Simulation summary

Au6In3Sb2 [P21/c], (010) surface, 11.3 Å thick film / TM / E_vac − E_F 4.37 eV
Sc2PdCu2, (110) surface slab, around 12 Å in thickness, indices relative to the ordered structure's axes, outermost Cu exchanged for Ni / DFT-HSE06 / E_vac − E_F 3.45 eV
NbPt4Pd2 [C2/m], (110) surface, 10.7 Å thick film / r²SCAN+SOC / E_vac − E_F 5.07 eV
Ti5Cu [Cmmm], (100) surface, 4.0 Å thick film / DFT-PBEsol / E_vac − E_F 3.75 eV
VSn2Se6 [R-3], freestanding sheet, layer count 1 / DFT-r2SCAN (remark: not the ground state; doubtful) / E_vac − E_F 5.95 eV
MgLa3Zn4 [R-3m], (10-10) surface, 4.4 Å thick film / DFT-r2SCAN / E_vac − E_F 3.00 eV
YbAl3, (311) surface slab, approximately 8 Å thick / DFT (LDA) / E_vac − E_F 3.70 eV
HfZrSe3Te [C2/m], freestanding sheet, 3L / DFT (LDA) (remark: doubtful) / E_vac − E_F 5.43 eV
CaV2Ga4 [I4/mmm], (101) surface, 4.0 Å thick film / HISS / E_vac − E_F 4.53 eV
MoPAs [Cmc21], (010) surface, 11.5 Å thick film / DFT-PBEsol / E_vac − E_F 4.79 eV
Ni6AuZn5 [P2/m], (001) surface, 6.2 Å thick film / r²SCAN+rVV10 (remark: doubtful: the cell's symmetry or starting geometry may have kept it from a lower structure) / E_vac − E_F 4.95 eV
UCuPO [P4/nmm], (100) surface, 5.6 Å film / DFT-PBEsol / E_vac − E_F 3.82 eV